DFT results

Q: What does PBEsol ΔSCF on r2SCAN+rVV10 geometries give for a surface Ni atom (bonded to 6 Si, and to Zn of the adsorbate; 1.4 Å below the adsorbate-free surface's top heavy atom) beside reacted ZnEt2 (split into C2H5Zn (on Ni and Si) and C2H5 (on Si)) on bare (010) surface of NiSi (space group Pnma, b < a and b < c) (surface coverage 0.44 nm⁻²) (remark: its lab check passed, but had no case like this; the thin slab distorts; the surface is metastable, as it has a lower form; other products may be lower)?
A: The E_B(Ni 2p3/2) − E_B(substrate Ni 2p3/2) is -0.28 eV.